An Ir dopant on a Ga site (IrGa) in ZB GaAs (+1 charge state, S = 1/2, near-C3v symmetry) was studied in DFT-HSE06 (remark: sensitive to the k-mesh), where its net spin on all the As atoms equals 0.37 electrons, its net spin on all the Ga atoms equals 0.19 electrons and its net spin on all the Ir atoms equals 0.44 electrons.
An ordered monolayer of the thiol C11H24OS (R-SH → RS* + H*, R = 11-hydroxyundecyl, H* on a surface anion) on bare GaN(10-10) was studied in BEEF-vdW on rev-vdW-DF2 geometries (remark: not checked against measurements; a small difference, which magnifies errors), where its reaction energy per added molecule (on going from 2.43 to 3.04 per nm², negative if favourable) equals -3.3 eV and its reaction energy per added molecule (on going from 3.04 to 4.06 per nm², negative if favourable) equals -3.1 eV.